We ran r2SCAN+rVV10 on AlPO4 (P6422) (-1% biaxial strain in the (0001) plane) and found that its theoretical E_g (direct) is 6.137 eV.

When HfMg2Sb4Zr (P2/m, no. 10) is calculated with HSE06, the electronic density of states near the Fermi level (within about 0.2 eV) is 0.179 states/eV per atom.